Within HSE06 hybrid DFT, BaSrZnAl (R3m) (remark: doubtful: it includes the strain energy of another functional's geometry) is found to have a ΔH_f of -0.18 eV/atom.

LiLuTe2 (R-3m) was studied in r2SCAN-L, where its ΔH_f equals -1.40 eV/atom.

Within r2SCAN meta-GGA, LaAgO (P4/nmm) is found to have a ΔH_f of -2.12 eV/atom.

AgZnPO4 (I-4) was studied in MACE-MPA-0 (machine-learned potential), where its ΔH_f equals -1.77 eV/atom.